* the reaction Al(CH3)2Cl* → Al(CH3)2* + Cl* on Al-terminated NiAl(100): harmonic transition-state theory on optB88-vdW//rev-vdW-DF2 (remark: the same calculation in rev-vdW-DF2 missed its lab check on barriers; it probably has a faster way to split) log10 of the forward rate constant in s⁻¹ (200 °C) 11.1, log10 of the forward rate constant in s⁻¹ (300 °C) 11.4, log10 of the forward rate constant in s⁻¹ (400 °C) 11.6, log10 of the backward rate constant in s⁻¹ (300 °C, per site at unit coverages) 9.8, log10 of the reaction probability per collision from the gas (300 °C) 0.0
* ZnO, carbon dopant on an oxygen site, charge state +3, 1 unpaired electron, off-center C, resembling a vacancy-interstitial pair, phonon-carrier scattering neglected, defect concentration 1×10²⁰ cm⁻³: HSE06 (partly with r²SCAN force constants) + T-matrix and Boltzmann transport (remark: the same calculation in r2SCAN missed its lab check on dopants that give free carriers; the defect's scattering is probably a little low; leaves out scattering by the defect's spin or reorientation; the longest shear waves are probably too slow; rough, as an atom is too loosely held to be harmonic) mean phonon-defect scattering rate from the force-constant change alone (0.5 THz) 110 ns⁻¹, mean phonon-defect scattering rate from the force-constant change alone (1 THz) 38 ns⁻¹
* AlN (hexagonal, P63mc) with 2.78% Bi occupancy on the N site (1.3×10²¹ cm⁻³), regularly spaced neutral dopants, constrained to the pristine r2SCAN cell, no SO coupling: HSE06 on r²SCAN geometries (remark: not checked against measurements) shift on doping of the lowest level into which the valence band edge splits -0.167 eV, spectral weight of the lowest level into which the valence band edge splits 86 %, shift on doping of the second-lowest level into which the valence band edge splits 1.735 eV, spectral weight of the second-lowest level into which the valence band edge splits 7 %
* CH3N(CH2)CH2CH2N(CH3)CH3(ads) → CH3N(CH)CH2CH2N(CH3)CH3(ads) + H(ads) on Al-terminated Ni2Al3(10-11): rev-vdW-DF2 (remark: not checked against measurements) reaction energy (each species adsorbed separately) 0.09 eV
* GaN, boron dopant on a gallium site complexed with a cadmium dopant on a gallium site, charge -1, C1 symmetry, local vibrational mode: the 4th highest of 7, in a phonon gap: r²SCAN (remark: its lab check passed, but had no case like this) isotope shift of the harmonic wavenumber (¹⁰B in place of ¹¹B at the defect's B) 6.8 cm-1, isotope shift of the harmonic wavenumber (¹⁵N in place of ¹⁴N at an N 1.71 Å from the defect's B) -6.2 cm-1
* (101) surface of α-cristobalite SiO2 with 4.9 Q³ silanols/nm², band of the Si-O stretch of OH bonded to Si (mixed with the motion of the slab's own bonds; the higher in wavenumber of 2 such; one mode per cell) at the reacting site before the step O-HfCl3* + H2O2 → O-HfCl2(OOH)* + HCl (earlier: HfCl4 binds at O-H and loses Cl as HCl), 1.6 nm² supercell: rev-vdW-DF2 mean length of the stretching bonds 1.625 Å
* surface reaction SiF4_ads → SiF3_ads + F_ads on CoSi2(110), Co/Si termination: RPBE//rev-vdW-DF2 activation barrier from the adsorbed reactant 1.24 eV, energy of the transition state relative to the gas-phase reactant 1.31 eV
* HfO2 (space group Pca21), Mg on Hf's site next to Mg on Hf's site, charge -1, spin 1/2, about C1 symmetry, nucleus: Hf with 7 O at 2.06 to 2.28 Å, 4.14 Å from the atom with the most spin: DD-PBE0 on HSE06 geometries (remark: this charge is never the stable one; the electron may be partly the host's own) net spin on the atom (in its Voronoi cell) 0.000 electrons